Computed values

NiAl(110) (clean surface), Si atom (in H7NSi3; bonded to 2 H and N, and to 2 Ni and Al of the surface) of reacted trisilylamine (split into H7NSi3 (on Al and Ni) and 2 × H (on Ni)), adsorbate coverage of 1.08 per nm² / r2SCAN ΔSCF on r2SCAN+rVV10 geometries (remark: its lab check passed, but had no case like this; other products may be lower) / binding energy of the Si 2p3/2 photoemission line (zero at the Fermi level, calibrated using one measured line) 100.31 eV
pristine NiSi(010) in the Pnma setting with b as the smallest lattice parameter, surface Si atom (bonded to 4 Ni and Si, and to N of the adsorbate; 0.2 Å above the adsorbate-free surface's top heavy atom; one of 2 alike) beside reacted N2H4 (split into 2 × NH2 (on Si)), adsorbate coverage of 0.89 per nm² / RPBE ΔSCF on r2SCAN+rVV10 geometries (remark: its lab check passed, but had no case like this; the thin slab distorts; the surface is metastable, as it has a lower form; other products may be lower) / binding energy of the Si 2p3/2 photoemission line (zero at the Fermi level, calibrated using one measured line) 99.65 eV / Si 2p3/2 CLS relative to the substrate component -0.03 eV
fluorinated monoclinic HfO2(-111) surface (18.3 F/nm²), Si atom (bonded to N and 3 C) of intact adsorbed SiMe3(NMe2), adsorbate coverage of 0.76 per nm² / r2SCAN ΔSCF on r2SCAN+rVV10 geometries (remark: its lab check passed, but had no case like this; the surface is metastable, as it has a lower form; a bond of the surface opens) / binding energy Eb of the silicon 2p3/2 level with respect to the vacuum level of the surface without adsorbates (calibrated to one measured line) 108.09 eV
Ir(111) with one fcc-bound O atom per four top-layer Ir atoms (2×2 periodicity), Si atom (in Cl2Si; bonded to 2 Cl, and to O and Ir of the surface) of reacted SiHCl3 (split into Cl2Si (on Ir and O), H (on O) and Cl (on Ir)), adsorbate coverage of 0.98 per nm² / PBEsol ΔSCF on r2SCAN+rVV10 geometries (remark: its lab check passed, but had no case like this; other products may be lower) / binding energy of the Si 2p3/2 photoemission line (zero at the Fermi level, calibrated using one measured line) 101.35 eV
SiO2 (amorphous, 4.1 surface F per nm²), surface Si atom (bonded to F and 3 O, and to N of the adsorbate; 1.4 Å below the adsorbate-free surface's top heavy atom) beside intact adsorbed pyridine, adsorbate coverage of 0.69 per nm² / PBEsol ΔSCF on r2SCAN+rVV10 geometries (remark: its lab check passed, but had no case like this; one small patch, and a learned potential made the glass; the surface is metastable, as it has a lower form) / binding energy Eb of the silicon 2p3/2 level with respect to the vacuum level of the surface without adsorbates (calibrated to one measured line) 109.17 eV / Si 2p3/2 CLS relative to the substrate component -0.08 eV
Si(110) surface with each outermost Si atom capped by one H atom, surface Si atom (bonded to H and 3 Si; 2.0 Å below the adsorbate-free surface's top heavy atom) beside reacted F2 (split into 2 × F (on Si)), adsorbate coverage of 0.80 per nm² / HSE06 ΔSCF on r2SCAN+rVV10 geometries (remark: other products may be lower) / binding energy Eb of the silicon 2p3/2 level with respect to the vacuum level of the surface without adsorbates (calibrated to one measured line) 104.14 eV / Si 2p3/2 CLS relative to the substrate component 0.18 eV
bare (0001)-oriented ruthenium surface, Si atom (bonded to H and 3 C) of intact adsorbed SiHMe3, adsorbate coverage of 0.99 per nm² / r2SCAN ΔSCF on r2SCAN+rVV10 geometries (remark: its lab check passed, but had no case like this; at best metastable, as a reacted form is lower) / binding energy of the Si 2p3/2 photoemission line (zero at the Fermi level, calibrated using one measured line) 100.15 eV
pristine CoSi2(111) terminated by a complete Si–Co–Si triple layer, surface Si atom (bonded to 3 Co and Si, and to O of the adsorbate; level with the adsorbate-free surface's top heavy atom) beside intact adsorbed CO2, adsorbate coverage of 0.91 per nm² / PBEsol ΔSCF on r2SCAN+rVV10 geometries (remark: its lab check passed, but had no case like this) / binding energy of the Si 2p3/2 photoemission line (zero at the Fermi level, calibrated using one measured line) 99.90 eV / Si 2p3/2 CLS relative to the substrate component 0.32 eV
β-Si3N4(10-10) termination carrying 4.5 NH2 + 4.5 NH per nm², Si atom (in C3H9Si; bonded to 3 C, and to N of the surface) of the adsorbed product of the step N-H* + SiMe3(NMe2) → N-SiMe3* + HNMe2, adsorbate coverage of 0.76 per nm² / PBEsol ΔSCF on r2SCAN+rVV10 geometries (remark: its lab check passed, but had no case like this; the product may have lower forms) / binding energy Eb of the silicon 2p3/2 level with respect to the vacuum level of the surface without adsorbates (calibrated to one measured line) 105.03 eV / Si 2p3/2 CLS relative to the substrate component -0.42 eV
bare, unpassivated amorphous InGaZnO4, Si atom (bonded to 3 H and N, and to O of the surface) of intact adsorbed SiH3(NMe2), adsorbate coverage of 0.86 per nm² / r2SCAN ΔSCF on r2SCAN+rVV10 geometries (remark: its lab check passed, but had no case like this; one small patch, and a learned potential made the glass; at best metastable, as a reacted form is lower) / binding energy Eb of the silicon 2p3/2 level with respect to the vacuum level of the surface without adsorbates (calibrated to one measured line) 106.73 eV
clean (0001)-oriented α-Al2O3 surface, Si atom (bonded to 3 H and N, and to O of the surface) of intact adsorbed trisilylamine, adsorbate coverage of 0.73 per nm² / r2SCAN ΔSCF on r2SCAN+rVV10 geometries (remark: its lab check passed, but had no case like this; at best metastable, as a reacted form is lower) / binding energy Eb of the silicon 2p3/2 level with respect to the vacuum level of the surface without adsorbates (calibrated to one measured line) 107.01 eV
p(2×2) asymmetric-dimer phase of clean Si0.5Ge0.5(100), surface Si atom (bonded to 3 Ge; 0.9 Å below the surface's top heavy atom) / PBEsol ΔSCF on r2SCAN+rVV10 geometries (remark: one random arrangement of the alloy; less sure, as electrons probably drifted into a level that the hole pulls down) / Si 2p3/2 XPS binding energy on the vacuum scale with single-line experimental calibration 104.42 eV / Si 2p3/2 CLS relative to the substrate component 0.13 eV
bare (110)-oriented tungsten surface, Si atom (in SiH; bonded to H, and to 3 W of the surface) of reacted SiH4 (split into SiH3 (on W) and H (on W)), adsorbate coverage of 0.88 per nm² / RPBE ΔSCF on r2SCAN+rVV10 geometries (remark: its lab check passed, but had no case like this; other products may be lower) / binding energy of the Si 2p3/2 photoemission line (zero at the Fermi level, calibrated using one measured line) 99.78 eV
bare Mo(110), Si atom (in C3H9Si; bonded to 3 C, and to 3 Mo of the surface) of the adsorbed product of the step SiMe3(NMe2) → SiMe3* + NMe2*, coverage 0.89 per nm² / RPBE ΔSCF on r2SCAN+rVV10 geometries (remark: its lab check passed, but had no case like this; the product may have lower forms) / binding energy of the Si 2p3/2 photoemission line (zero at the Fermi level, calibrated using one measured line) 99.88 eV
bare (111)-oriented rhodium surface, Si atom (bonded to O and 3 C) of intact adsorbed SiMe3(OMe), adsorbate coverage of 1.01 per nm² / PBEsol ΔSCF on r2SCAN+rVV10 geometries (remark: its lab check passed, but had no case like this; the hole is probably overscreened in this small cell) / binding energy of the Si 2p3/2 photoemission line (zero at the Fermi level, calibrated using one measured line) 100.91 eV
clean (001) face of TiSi2 in the C54 structure, surface Si atom (bonded to 2 Si and 4 Ti, and to O of the adsorbate; level with the adsorbate-free surface's top heavy atom) beside intact adsorbed O2, adsorbate coverage of 0.64 per nm² / r2SCAN ΔSCF on r2SCAN+rVV10 geometries (remark: its lab check passed, but had no case like this; the thin slab distorts; the surface is metastable, as it has a lower form; at best metastable, as a reacted form is lower) / binding energy of the Si 2p3/2 photoemission line (zero at the Fermi level, calibrated using one measured line) 99.79 eV / Si 2p3/2 CLS relative to the substrate component 0.81 eV / Si 2p3/2 XPS shift due to initial-state effects, measured from the substrate's own peak 0.73 eV / screening component of the substrate-referenced silicon 2p3/2 binding-energy shift 0.08 eV